When O interstitial in amorphous InGaZnO₄ (cooling rate 270 K/ps) (peroxide when q = 0, with d(O–Zn) = 1.91, 1.98 Å for one O, d(O–Ga) = 1.91 Å and d(O–Zn) = 2.16 Å for the other) is calculated with r²SCAN (remark: a learned potential made the glass; not checked against measurements, and a related check on crystals missed; a single hole may be bound too weakly; one site in one model), the effective correlation energy U is -0.29 eV.
When polar orthorhombic (Pca21) ZrO2 with Cd on 3.12% of the cation sites and compensating vacancies on 1.56% of the O sites (stress-free, one quasi-random Zr31CdO63 cell) is calculated with r2SCAN+rVV10, the theoretical density is 6.022 g/cc and the effective infrared-active mode frequency is 303 cm⁻¹.
When TiBr₃(ads) → TiBr₂(ads) + Br(ads) on Al-terminated Al₃Ti(110) is calculated with optB88-vdW//rev-vdW-DF2 (remark: the same calculation in rev-vdW-DF2 missed its lab check; the program warned about an electronic state; no saddle was found on the path), the barrier along the proposed path, relative to the adsorbed reactant is 0.26 eV.
When wurtzite AlN with 8.33% Zn and 8.33% Ti on the cation sublattice (film orientation (0001), -1% biaxial strain, Al₄₀Zn₄Ti₄N₄₈ simulation cell, one quasi-random structure) is calculated with r2SCAN+rVV10, the effective coordination number around Al is 4.0, the average bond distance of Al to its bonded neighbors is 1.880 Å, the effective coordination number around Zn is 4.0, the average bond distance of Zn to its bonded neighbors is 2.015 Å, the effective coordination number around Ti is 4.0 and the average bond distance of Ti to its bonded neighbors is 1.914 Å.
When cyclo[CH2CH2CHCHCH] adsorbed on Si-terminated PtSi(011) (axes b < a < c) is calculated with rev-vdW-DF2, the smallest bond length between C of the adsorbate and Pt of the surface is 2.29 Å, the smallest bond length between C of the adsorbate and Si of the surface is 1.90 Å and the d_max(C-C) within the adsorbate is 1.55 Å.
We ran PBE0-D3(BJ)//ωB97X-D3(BJ) on the gas-phase dissociative electron attachment e⁻ + CoCl2(NMe3) → CoCl2⁻ + NMe3 (remark: not checked against measurements) and found that its reaction threshold energy from thermochemistry at 0 K is -1.12 eV.
We ran r2SCAN+rVV10 on Si₀.₅Ge₀.₅(100)-2×1 with one H per dimer atom, post-replacement of 4.9 H/nm² with I (1.23 nm² supercell) (remark: from a provisional projection; one random arrangement of the alloy) and found that its mean back-bond ICOHP before the modification step for surface silicon that takes up 1 added I (only bonds to germanium and silicon that remain intact) is -5.31 eV and its mean ICOHP of the unbroken Si–Ge and Si–Si backbonds after surface modification (surface Si bound to 1 of the added I atoms) is -5.14 eV.
When an O3≡Si• dangling bond near the SiO₂/Si₀.₅Ge₀.₅(001) interface, with the Si₀.₅Ge₀.₅ pseudomorphically strained to Si (3.2 Å into the amorphous SiO2 from interface 2, Fermi level at the VBM of Si0.5Ge0.5, against H2 molecules) is calculated with HISS (remark: one site in one model; not checked against measurements), the formation energy of the charge state +1 defect from the hydrogen-passivated site is 2.33 eV, the formation energy of the charge state 0 defect from the hydrogen-passivated site is 2.05 eV and the formation energy of the charge state -1 defect from the hydrogen-passivated site is 3.40 eV.
We ran RPBE on rescaled r2SCAN geometries on (111) cleavage through a layer of substitutional Sn on Cu sites in copper (space group Fm3̄m) (4.52 Sn atoms/nm² (1 per 4 primitive surface cells), charge-neutral supercell, cleaved between atomic layers 2.06 Å apart) (remark: not checked against measurements) and found that its change in work of separation per Sn solute atom vs. the undoped crystal, without surface relaxation is -0.95 eV, its maximum traction under rigid separation (estimated at the r2SCAN peak-traction opening) is 13.2 GPa and its relative change in peak traction compared with the pure crystal, estimated at the r2SCAN peak opening is -23.9 %.
When an ordered monolayer of the carboxylic acid C13H26O2 (R-COOH → RCOO* + ½ H2, R = dodecyl) on pristine Ta(110) (4.35 molecules per square nanometre, with 1 in the computational cell) is calculated with r2SCAN+rVV10 on rev-vdW-DF2 geometries (remark: this kind of calculation missed its lab check; such changes were mostly too negative; a carboxylate has bent over, and binds through its carbon too), the work function shift relative to the uncoated surface is -1.83 eV.
We ran r²SCAN on interstitial H in amorphous In-Ga oxide (In:Ga = 1:2) (charge -1, with H bonded to Ga at 1.71 Å, In at 1.88 Å, and 2.49 Å from the nearest O) (remark: a learned potential made the glass; this method's wavenumbers just missed their lab check) and found that its highest hydrogen mode frequency, harmonic is 1606 cm⁻¹ and its Bader charge of H is -0.44 e.
When F on C's site in 4H-SiC (space group P63mc) (on the hexagonal site of C, net spin 1 μB at charge 0 and 0 μB at charge -1, in a metastable form at charge 0) is calculated with r²SCAN (remark: such energies were too low in their lab check), the optical ionization energy (vertical) for electron detrapping from charge -1 is 0.58 eV and the vertical optical emission energy, defect to valence band, charge -1 before capture is 2.03 eV.
When the reaction [C5H8O2]H* + RuO4 → [C5H8O2]ORuO2(OH)* at a full inhibitor layer of pivalic acid (bound by tBuCOOH + NH2* → C5H9O2* + NH3; 3.4 per nm²), less one molecule per cell, on amorphous Si3N4 with 4.3 NH2 and 4.3 NH per nm² (1.16 nm² cell, gas at 10 Pa) is calculated with transition-state theory on optB88-vdW//r2SCAN+rVV10 (remark: not checked against measurements; an unconfirmed saddle; its edge-sharing tetrahedra may be unusually reactive; one patch of a glass that a learned potential made; the slab has a lower form; with estimated vibrations), the Arrhenius activation energy E_a with the adsorbed state as initial state, T = 250 °C is 1.17 eV, the log10 of the rate constant from the adsorbed state in s⁻¹ at 250 °C is 0.5, the log10 of the backward rate constant (s⁻¹) at 250 °C is -2.5 and the log10 of the reactive sticking coefficient at 250 °C is -8.0.
We ran a mean-field microkinetic model on rev-vdW-DF2 (worse than guessing on published processes) on the thermal Mo ALD recipe on Mo(110) with MoF₅ dosed first and AlH₃(N(CH₃)₃) second (doses: 10 Pa for 2 s then 100 Pa for 10 s, with 5 s purges) (remark: this model missed its lab check; some by-products' volatility is assumed; saturation is unsure, as dense layers rebuild the surface; by-products leave only because the model's crowding weakens their binding; the cycles deposit an excess of the co-reactant's metal, with solid MoC favoured; the co-reactant alone keeps depositing its own metal; the outcome rests on a by-product's vapour pressure, which is very unsure; the cycles swing, perhaps falsely, and their mean is taken) and found that its net Mo deposition per ALD cycle at 300 °C is 0.14 atoms/nm².
When an interstitial C atom (Cᵢ) in α-quartz silica (charge -2, atom: Si with 3 O at 1.64 to 1.67 Å and 1 C at 1.75 Å, 1.8 Å from the defect) is calculated with r2SCAN ΔSCF (remark: such values missed their lab check; the frozen core may make Si's shifts 10 to 20% too large), the E_B(Si 2p) − E_B(Si 2p, perfect crystal) is -3.38 eV, the Si 2p BE shift due to initial-state effects, relative to the perfect lattice is -2.90 eV and the final-state contribution to the Si 2p core-level shift relative to the perfect crystal is -0.48 eV.
We ran rev-vdW-DF2//r2SCAN+rVV10 on the reaction MoO2Cl2 → MoO2Cl* + Cl* at a full inhibitor layer of butanethiol (bound by BuSH + OH* → C4H9S* + H2O; 3.3 per nm²), less one molecule per cell, on OH-terminated amorphous HfO₂ (6.7 OH nm⁻²) (surface cell area 1.19 nm²) (remark: not checked against measurements; from a constrained structure, not a true saddle; one patch of a glass that a learned potential made) and found that its transition-state energy relative to the separated reactants is -0.86 eV, its ΔE‡ (from the adsorbed state) is 0.13 eV and its increase in TS energy caused by the inhibitor, relative to the uninhibited surface, each at its best site is 0.48 eV.
When the acid dissociation [Ta(C₆H₄O₂)(OH)₃(H₂O)] ⇌ [TaO(C₆H₄O₂)(OH)₂(H₂O)]⁻ + H⁺ in water (ligand, in any protonation state: catecholate) is calculated with r2SCAN-D4/SMD//B3LYP-D4 with 12 explicit outer waters (remark: the same calculation in ωB97M-V/SMD missed its lab check; the method's mean absolute error on like measurements is 2.6 log units), the pK_a at 25 °C is 4.3.
When the gas-phase reaction SrBr2 → SrBr + Br is calculated with a collision-limit estimate on PBE0-D3(BJ) (remark: not checked against measurements), the upper bound on log10(k∞/s⁻¹) at 200 °C is -29.7, the upper bound on log10(k∞/s⁻¹) at 300 °C is -21.8 and the upper bound on log10(k∞/s⁻¹) at 400 °C is -16.2.
We ran HSE06+rVV10 on r2SCAN+rVV10 geometries on one Hf atom on free-standing graphene with a Stone-Wales defect (remark: not checked against measurements) and found that its cross-layer diffusion barrier starting at the landing site is 3.76 eV.
When the ligand redistribution ScCl₃(g) + BH₃(g) → ScHCl₂(g) + BH₂Cl(g) is calculated with collision-limit rate theory on PW6B95-D3(BJ)//ωB97X-D3(BJ) (remark: not checked against measurements; no saddle was found, and the real rate may be far lower), the log10 rate constant (upper bound, cm3 molecule-1 s-1, 100 °C, high-P limit) is -24.9, the log10 rate constant (upper bound, cm3 molecule-1 s-1, 200 °C, high-P limit) is -21.2, the log10 rate constant (upper bound, cm3 molecule-1 s-1, 300 °C, high-P limit) is -18.8 and the log10 rate constant (upper bound, cm3 molecule-1 s-1, 400 °C, high-P limit) is -17.1.
When the gas-phase electron-impact dissociative ionization La(NH₂) + e⁻ → La⁺ + NH₂ + 2e⁻ is calculated with ωB97M-V//ωB97X-D3(BJ) (remark: not checked against measurements; an atom's spin-orbit lowering may be too small), the reaction threshold energy from thermochemistry at 0 K is 9.57 eV.
We ran r²SCAN on β-Ga₂O₃:H (C2/m, [H] = 6.3×10²⁰ cm⁻³, on 1.11% of O sites) (periodic neutral impurity centers of C_s symmetry, first shell of 3 Ga with 1 in tetrahedral coordination, pristine r2SCAN lattice vectors, non-SOC calculation) (remark: the same calculation in HSE06 missed its lab check; another form is close in energy, and other methods may prefer it) and found that its optical band gap widening of the undoped host with the same number of electrons in the rigid-band model is 0.845 eV, its optical mass for the same number of electrons added to the frozen bands of the undoped host is 0.390 m_e and its unscreened plasma energy of the undoped host in the rigid-band approximation at the same electron concentration is 1.50 eV.
We ran ωB97X-D3(BJ) on the transition state for gas-phase oxidative addition of SiH₂Cl₂ to Ru(CH₂CHCHCH₂)(CO)₂ to give RuH(CH₂CHCHCH₂)(SiHCl₂)(CO)₂ (2-step reaction in the singlet state, step 2) and found that its length of the Si–H bond that is cleaved in the reaction is 2.02 Å, its MBO(Si–H) for the bond broken during the reaction is 0.18, its r_Ru–Si (bond formed during the reaction) is 2.36 Å, its ruthenium-silicon bond order from Mayer analysis for the bond that the reaction forms is 0.83, its r_Ru–H (bond formed during the reaction) is 1.60 Å and its ruthenium-hydrogen bond order from Mayer analysis for the bond that the reaction forms is 0.64.
When the formation of the Ge(OH)₃⁺/Cl⁻ ion pair in electron collisions with free GeCl(OH)₃ molecules is calculated with ωB97M-V//ωB97X-D3(BJ) (remark: not checked against measurements), the reaction threshold energy from thermochemistry at 0 K is 8.20 eV.